DFT results

We ran HSE06 ΔSCF on r²SCAN+rVV10 geometries on a C atom (in C6H18HfN3; bonded to 3 H and N; one of 6 alike) of the adsorbed product of the step O-H* + HfCp(NMe2)3 → O-Hf(NMe2)3* + CpH on SiO₂(101) (α-cristobalite, single SiOH: 4.9 nm⁻²) (coverage 0.61 per nm²) (remark: not checked against measurements; the product may have lower forms) and found that its ΔE_B(C 1s) relative to C bound to one N and 3 H in gaseous (C5H5)Hf[N(CH3)2]3 is 0.04 eV.
When a C atom (in C5H9O2; bonded to H and 2 C) of reacted acetylacetone (enol) (turned into C5H9O2 (with H from the slab, on Si)) on Si(110) with a full monolayer of H, one bound to each top Si atom (coverage 0.80 per nm²) is calculated with r²SCAN ΔSCF on r²SCAN+rVV10 geometries (remark: not checked against measurements; other products may be lower), the ΔE_B(C 1s) relative to gas-phase acacH (C bonded to H and 2 C) is -1.45 eV, the initial-state part of the C 1s shift (relative to C bonded to H and 2 C in gaseous Hacac) is 0.01 eV and the final-state (screening) part of the C 1s shift (relative to C bonded to H and 2 C in gaseous Hacac) is -1.46 eV.
We ran r²SCAN ΔSCF on r²SCAN+rVV10 geometries on a C atom (in C5MoO5; bonded to O and Mo; C-O 1.15 Å, C-Mo 1.97 Å) of the adsorbed product of the step Mo(CO)6 → Mo(CO)5* + CO on hydroxylated monoclinic HfO2(-111), with 2.3 terminal OH and 2.3 bridging OH per nm² (coverage 0.76 per nm²) (remark: not checked against measurements; the product may have lower forms) and found that its core-level C 1s binding-energy shift (relative to C bonded to O and Mo in gaseous hexacarbonylmolybdenum) is -1.87 eV, its initial-state part of the C 1s shift (relative to C bonded to O and Mo in gaseous hexacarbonylmolybdenum) is -0.78 eV and its final-state (screening) part of the C 1s shift (relative to C bonded to O and Mo in gaseous hexacarbonylmolybdenum) is -1.09 eV.
When a C atom (in C2H5; bonded to 2 H and C, and to 2 Ru of the surface) of reacted GaEt3 (split into C2H5Ga (on Ru) and 2 × C2H5 (on Ru)) on clean Ru(0001) (coverage 0.99 per nm²) is calculated with PBEsol ΔSCF on r²SCAN+rVV10 geometries (remark: not checked against measurements; other products may be lower), the core-level C 1s binding-energy shift (relative to C bonded to 2 H, C and Ga in gaseous GaEt3, after adding the adsorbate-free surface's work function) is -0.24 eV.